Simulation summary

compound & functional & remark & result \\
\hline
In$_{0.1875}$Ga$_{0.8125}$Sb/AlSb heterojunction, pseudomorphic on GaSb(001) & HSE06 + SOC & - & CBO (AlSb − In$_{0.1875}$Ga$_{0.8125}$Sb) 0.520 eV; VBO (In$_{0.1875}$Ga$_{0.8125}$Sb − AlSb) 0.511 eV; theoretical E$_{g}$(In$_{0.1875}$Ga$_{0.8125}$Sb) 0.425 eV \\
CdSe/InAs heterojunction, pseudomorphic on CdSe(110) & HSE06 + SOC & this method failed a lab check: barrier for electrons & CBO (InAs − CdSe) -0.315 eV \\